Calculated properties

When orthorhombic Hf₂Ir₃Si₄ (hafnium iridium silicide) (space group Cmce) is calculated with DFT (r2SCAN), the elongation of the equilibrium crystal shape is 1.03, the Wulff shape flatness is 1.04, the fraction of the Wulff shape covered by the predominant {hkl} family is 33 %, the area-averaged γ of the equilibrium crystal shape (ECS) is 1.892 J/m2, the energy of formation of a 5 nm nanocrystal is -0.691 eV atom⁻¹ and the sphericity Ψ of the equilibrium particle shape is 0.95. We ran DFT (r2SCAN) on tetragonal Y₄Ge₂N (space group I4/mmm) and found that its elongation of the equilibrium crystal shape is 1, its Wulff shape flatness is 1.081, its fraction of the Wulff shape covered by the predominant {hkl} family is 28 %, its area-averaged γ of the equilibrium crystal shape (ECS) is 1.02 J/m2, its energy of formation of a 5 nm nanocrystal is -0.967 eV atom⁻¹ and its sphericity Ψ of the equilibrium particle shape is 0.94. We ran r2SCAN+rVV10 on monoclinic Dy₂NiSi₂ (dysprosium nickel silicide) (space group C2/m) and found that its elongation of the equilibrium crystal shape is 1.16, its Wulff shape flatness is 1.186, its fraction of the Wulff shape covered by the predominant {hkl} family is 26 %, its area-averaged γ of the equilibrium crystal shape (ECS) is 1.54 J/m2, its energy of formation of a 5 nm nanocrystal is -0.660 eV atom⁻¹ and its sphericity Ψ of the equilibrium particle shape is 0.92. We ran r2SCAN+rVV10 on monoclinic In₃BiSe (indium bismuth selenide) (space group P2₁/m) and found that its elongation of the equilibrium crystal shape is 1.07, its Wulff shape flatness is 1.165, its fraction of the Wulff shape covered by the predominant {hkl} family is 21 %, its area-averaged γ of the equilibrium crystal shape (ECS) is 0.42 J/m2, its energy of formation of a 5 nm nanocrystal is -0.116 eV atom⁻¹ and its sphericity Ψ of the equilibrium particle shape is 0.93. When tetragonal intermetallic MgZr₃Zn₄ (space group I4/mmm) is calculated with DFT (r2SCAN), the elongation of the equilibrium crystal shape is 1, the Wulff shape flatness is 1.04, the area-averaged γ of the equilibrium crystal shape (ECS) is 1.67 J/m2, the energy of formation of a 5 nm nanocrystal is -0.058 eV atom⁻¹ and the sphericity Ψ of the equilibrium particle shape is 0.97. When MnNb2Te6 (space group C2/m) is calculated with r2SCAN+rVV10, the elongation of the equilibrium crystal shape is 1.02, the Wulff shape flatness is 2.36, the fraction of the Wulff shape covered by the predominant {hkl} family is 47 %, the area-averaged γ of the equilibrium crystal shape (ECS) is 0.41 J/m2, the energy of formation of a 5 nm nanocrystal is -0.378 eV atom⁻¹ and the sphericity Ψ of the equilibrium particle shape is 0.81. When Ni2Ga (space group P63/mmc) is calculated with DFT (r2SCAN), the elongation of the equilibrium crystal shape is 1, the Wulff shape flatness is 1.09, the fraction of the Wulff shape covered by the predominant {hkl} family is 42 %, the area-averaged γ of the equilibrium crystal shape (ECS) is 1.85 J/m2, the energy of formation of a 5 nm nanocrystal is -0.136 eV atom⁻¹ and the sphericity Ψ of the equilibrium particle shape is 0.96. We ran r2SCAN+rVV10 on orthorhombic intermetallic LaNd₂Ir (space group Pnma) and found that its elongation of the equilibrium crystal shape is 1.14, its Wulff shape flatness is 1.059, its fraction of the Wulff shape covered by the predominant {hkl} family is 17 %, its area-averaged γ of the equilibrium crystal shape (ECS) is 1.08 J/m2, its energy of formation of a 5 nm nanocrystal is -0.241 eV atom⁻¹ and its sphericity Ψ of the equilibrium particle shape is 0.97. When trigonal CdRe₂O₈ (cadmium rhenium oxide) (space group P3̄m1) is calculated with DFT (r2SCAN), the elongation of the equilibrium crystal shape is 1, the Wulff shape flatness is 2.48, the fraction of the Wulff shape covered by the predominant {hkl} family is 47 %, the area-averaged γ of the equilibrium crystal shape (ECS) is 0.17 J/m2, the energy of formation of a 5 nm nanocrystal is -1.683 eV atom⁻¹ and the contribution of {0001} to the surface area of the equilibrium crystal shape (ECS) is 47 %. When tetragonal intermetallic LiEu₂Hg (space group P4/mmm) is calculated with r2SCAN+rVV10, the elongation of the equilibrium crystal shape is 1, the Wulff shape flatness is 1.24, the fraction of the Wulff shape covered by the predominant {hkl} family is 20 %, the area-averaged γ of the equilibrium crystal shape (ECS) is 0.696 J/m2, the energy of formation of a 5 nm nanocrystal is -0.156 eV atom⁻¹ and the sphericity Ψ of the equilibrium particle shape is 0.95. When cubic Rh₇As (rhodium arsenide) (space group Fm3̄m) is calculated with DFT (r2SCAN), the elongation of the equilibrium crystal shape is 1, the Wulff shape flatness is 1, the fraction of the Wulff shape covered by the predominant {hkl} family is 56 %, the area-averaged γ of the equilibrium crystal shape (ECS) is 2.01 J/m2, the energy of formation of a 5 nm nanocrystal is 0.139 eV atom⁻¹ and the sphericity Ψ of the equilibrium particle shape is 0.94. We ran DFT (r2SCAN) on orthorhombic intermetallic Ti₂NbSn (space group Cmcm) and found that its elongation of the equilibrium crystal shape is 1.11, its Wulff shape flatness is 1.08, its fraction of the Wulff shape covered by the predominant {hkl} family is 32 %, its area-averaged γ of the equilibrium crystal shape (ECS) is 1.81 J/m2, its energy of formation of a 5 nm nanocrystal is -0.099 eV atom⁻¹ and its sphericity Ψ of the equilibrium particle shape is 0.94. When orthorhombic Tb₂SbSe (space group Pmmn) is calculated with r2SCAN+rVV10, the elongation of the equilibrium crystal shape is 1, the Wulff shape flatness is 1.024, the area-averaged γ of the equilibrium crystal shape (ECS) is 0.71 J/m2, the energy of formation of a 5 nm nanocrystal is -1.574 eV atom⁻¹ and the sphericity Ψ of the equilibrium particle shape is 0.81. When tetragonal AgIn₃Sb₂Te₂ (space group P4̄m2) is calculated with r2SCAN+rVV10, the elongation of the equilibrium crystal shape is 1, the Wulff shape flatness is 1.67, the fraction of the Wulff shape covered by the predominant {hkl} family is 36 %, the area-averaged γ of the equilibrium crystal shape (ECS) is 0.43 J/m2, the energy of formation of a 5 nm nanocrystal is -0.133 eV atom⁻¹ and the sphericity Ψ of the equilibrium particle shape is 0.89. When hexagonal Nb₄InC₂As (space group P6̄m2) is calculated with DFT (r2SCAN), the elongation of the equilibrium crystal shape is 1, the Wulff shape flatness is 1.03, the fraction of the Wulff shape covered by the predominant {hkl} family is 46 %, the area-averaged γ of the equilibrium crystal shape (ECS) is 1.91 J/m2, the energy of formation of a 5 nm nanocrystal is -0.402 eV atom⁻¹ and the sphericity Ψ of the equilibrium particle shape is 0.94. When orthorhombic EuLu₂O₄ (europium lutetium oxide) (space group Pnma) is calculated with DFT (r2SCAN), the elongation of the equilibrium crystal shape is 1.09, the Wulff shape flatness is 1.07, the fraction of the Wulff shape covered by the predominant {hkl} family is 27 %, the area-averaged γ of the equilibrium crystal shape (ECS) is 1.255 J/m2 and the energy of formation of a 5 nm nanocrystal is -3.483 eV atom⁻¹. We ran DFT (r2SCAN) on hexagonal Bi₂Ta₆O₁₉ (bismuth tantalum oxide) (space group P6₃/mcm) and found that its elongation of the equilibrium crystal shape is 1.2, its Wulff shape flatness is 1, its area-averaged γ of the equilibrium crystal shape (ECS) is 0.97 J/m2 and its energy of formation of a 5 nm nanocrystal is -2.547 eV atom⁻¹. When hexagonal intermetallic Y₂ReAl₃ (space group P6₃/mmc) is calculated with DFT (r2SCAN), the elongation of the equilibrium crystal shape is 1.34, the Wulff shape flatness is 1, the fraction of the Wulff shape covered by the predominant {hkl} family is 35 %, the area-averaged γ of the equilibrium crystal shape (ECS) is 1.58 J/m2, the energy of formation of a 5 nm nanocrystal is -0.266 eV atom⁻¹ and the sphericity Ψ of the equilibrium particle shape is 0.96. When LiRhBi2 (space group P-3m1) is calculated with DFT (r2SCAN) (remark: with most of the surface rearranged), the elongation of the equilibrium crystal shape is 1, the Wulff shape flatness is 1.2, the fraction of the Wulff shape covered by the predominant {hkl} family is 87 %, the area-averaged γ of the equilibrium crystal shape (ECS) is 0.503 J/m2, the energy of formation of a 5 nm nanocrystal is -0.223 eV atom⁻¹ and the sphericity Ψ of the equilibrium particle shape is 0.91. We ran r2SCAN+rVV10 on monoclinic La₃NI₃ (space group P2₁/m) and found that its elongation of the equilibrium crystal shape is 1.73, its Wulff shape flatness is 1.553, its fraction of the Wulff shape covered by the predominant {hkl} family is 48 %, its area-averaged γ of the equilibrium crystal shape (ECS) is 0.32 J/m2, its energy of formation of a 5 nm nanocrystal is -1.490 eV atom⁻¹ and its sphericity Ψ of the equilibrium particle shape is 0.79. We ran DFT (r2SCAN) on orthorhombic BaInAs (barium indium arsenide) (space group Pnma) and found that its elongation of the equilibrium crystal shape is 1, its Wulff shape flatness is 1.01, its fraction of the Wulff shape covered by the predominant {hkl} family is 32 %, its area-averaged γ of the equilibrium crystal shape (ECS) is 0.55 J/m2, its energy of formation of a 5 nm nanocrystal is -0.870 eV atom⁻¹ and its sphericity Ψ of the equilibrium particle shape is 0.93. When tetragonal CdZn₄Se₅ (cadmium zinc selenide) (space group I4̄m2) is calculated with r2SCAN+rVV10, the elongation of the equilibrium crystal shape is 1, the Wulff shape flatness is 1, the fraction of the Wulff shape covered by the predominant {hkl} family is 66 %, the area-averaged γ of the equilibrium crystal shape (ECS) is 0.53 J/m2, the energy of formation of a 5 nm nanocrystal is -0.697 eV atom⁻¹ and the sphericity Ψ of the equilibrium particle shape is 0.907. We ran r2SCAN+rVV10 on tetragonal Ga₂BiSb (gallium bismuth antimonide) (space group I4̄2d) and found that its elongation of the equilibrium crystal shape is 1.01, its Wulff shape flatness is 1, its area-averaged γ of the equilibrium crystal shape (ECS) is 0.617 J/m2, its energy of formation of a 5 nm nanocrystal is 0.047 eV atom⁻¹ and its sphericity Ψ of the equilibrium particle shape is 0.96. When tetragonal BaHfN₂ (barium hafnium nitride) (space group P4/nmm) is calculated with r2SCAN+rVV10, the elongation of the equilibrium crystal shape is 1, the Wulff shape flatness is 1.73, the fraction of the Wulff shape covered by the predominant {hkl} family is 43 %, the area-averaged γ of the equilibrium crystal shape (ECS) is 1.12 J/m2, the energy of formation of a 5 nm nanocrystal is -1.468 eV atom⁻¹ and the sphericity Ψ of the equilibrium particle shape is 0.86.